{"formula": "iPrOH adsorbed on fluorinated β-Ga2O3(010), with 2.9 terminal F and 8.7 bridging F per nm²", "case": "molecular adsorption, coverage 0.73 nm⁻²", "xc": "r2SCAN+rVV10", "remark": "the surface is metastable, as it has a lower form; a bond of the surface opens", "minimum O-Ga distance between adsorbate O and surface Ga [angstrom]": 1.89, "min. d(H···F), H-bond with the adsorbed molecule's O-H as the donor [angstrom]": 1.45, "largest change in oxygen-hydrogen bond length on adsorption [angstrom]": 0.062, "largest change in carbon-oxygen bond length on adsorption [angstrom]": 0.058, "largest change in carbon-hydrogen bond length on adsorption [angstrom]": -0.011}
{"formula": "acetic acid adsorbed on amorphous InGaZnO4 with 6.9 OH per nm²", "case": "molecular adsorption, coverage 0.86 nm⁻²", "xc": "r2SCAN+rVV10", "remark": "one small patch, and a learned potential made the glass; the surface is metastable, as it has a lower form", "minimum O-Ga distance between adsorbate O and surface Ga [angstrom]": 2.17, "shortest H···O hydrogen-bond distance in O-H···O, adsorbate as donor [angstrom]": 1.38, "largest change in oxygen-hydrogen bond length on adsorption [angstrom]": 0.110, "largest change in carbon-oxygen bond length on adsorption [angstrom]": -0.060, "largest change in carbon-hydrogen bond length on adsorption [angstrom]": 0.008}